Within DFT (PBE), TiN(110) surface (9.0-Å-thick slab) is found to have a surface energy γ of 2.59 J m⁻².

Within DFT-LDA, a sheet of NbSe2 (space group P63/mmc) (3 layers) is found to have a mean density of states in a window of roughly ±0.2 eV centred on E_F of 0.620 states/eV per atom.